Crystal & Space group & Case & Functional & Result \\
\hline
GaP & F-43m & As_Ga at the P core of the 90° Shockley partial dislocation, Burgers vector 1/6⟨112⟩, line along ⟨110⟩, glide plane (111), core structure: glide set, with the double-period reconstruction, one defect per 15.4 Å of line & DFT (r2SCAN) & distance from As to its nearest atom (in the bulk, charge +1) 2.44 Å; Löwdin charge of As (in the bulk, charge +1) 0.32 e; Hirshfeld moment of As (in the bulk, charge +1) 0.10 μB \\
Si & Fd-3m & As interstitial at the 90° Shockley partial dislocation, Burgers vector 1/6⟨112⟩, line along ⟨110⟩, glide plane (111), core structure: glide set, with the single-period reconstruction, one defect per 15.4 Å of line & DFT (r2SCAN) & distance from As to its nearest atom (in the bulk, charge 0) 2.26 Å; Löwdin charge of As (in the bulk, charge 0) -0.04 e; Hirshfeld moment of As (in the bulk, charge 0) 0.35 μB; relaxation volume (in the bulk, charge 0) 19.9 Å³ \\